formula & space group & system & method & remark & γ$_{surf}$ [J/m2] \\
\hline
Rb2CdF4 & I4/mmm & (001) surface, 13.8 Å film & PBEsol+D3 & - & 0.3 \\
ZrTiGe$_2$O$_8$(010) slab & Cmm2, orthorhombic & t$_{film}$ = 9.8 Å & rigid-ion Morse (force field) & - & 1.9 \\
cesium platinum oxide Cs$_4$PtO$_4$ & C2/m, monoclinic & (010) facet, t$_{film}$ = 6.6 Å & DFT-HSE06 & doubtful: it includes the strain energy of another functional's geometry & 0.3 \\
calcium technetium fluoride CaTcF$_6$ & Fm$\bar{3}$m, cubic & (110) facet, t$_{film}$ = 8.8 Å & DFT (LDA) & - & 0.6 \\
TaMnCo$_2$ intermetallic & Fm$\bar{3}$m, cubic & (110) facet, t$_{film}$ = 4.2 Å & r2SCAN+rVV10 & - & 3.0 \\
yttrium copper oxide Y$_3$CuO$_6$ & P$\bar{1}$, triclinic & (110) facet, t$_{film}$ = 5.8 Å & DFT-r2SCAN & - & 1.0 \\
Zr4CoPd & P4/mcc & (101) surface, 8.2 Å film & r2SCAN+rVV10 & - & 2.1 \\
W$_5$Mo intermetallic & P4/mmm, tetragonal & (110) facet, t$_{film}$ = 8.9 Å & DFT-r2SCAN & - & 3.5 \\